ordered Hf₀.₅Zr₀.₅O₂ [No. 7], complex formed by titanium at the hafnium position and scandium at the hafnium position, chemically ordered alloy
functional: r²SCAN
remark: the host may rearrange around Sc_Hf–Ti_Hf(+1)
transition level ε(1+/0) measured from the VBM: -0.13 eV

CaCTeO₅ [No. 61], neutral carbon vacancy, in the carbon-rich limit
functional: r²SCAN
energy of formation: 6.52 eV

CdMg₅S₆ [No. 12], fluorine at the sulfur position, on the 4i (0.24, 0, 0.76) site
functional: r2SCAN with HSE06 band edges
number of unpaired electrons per defect of charge +1: 0.00
number of unpaired electrons per defect of charge 0: 1
number of unpaired electrons per defect of charge -1: 0.00

ilmenite-type zinc metagermanate, (101̄4) surface, terminated by O over 2 O, from the bulk band edges
functional: r²SCAN
conduction band minimum below the vacuum level: 4.82 eV